FeCo2Pd (P4/mmm) by MACE-MPA-0 (machine-learned potential) -> K0 177 GPa
scheelite calcium tungstate by r2SCAN -> K0 85 GPa [measured: bulk modulus 78 GPa]
LaCu (P63/mmc) by SevenNet-l3i5 (machine-learned potential) (remark: doubtful: it relaxed to a cell whose proportions differ from the given one's by over 8%) -> K0 45 GPa
In2GaSb3 (C2/c) by PET-MAD-S 1.6 (machine-learned potential) -> K0 53 GPa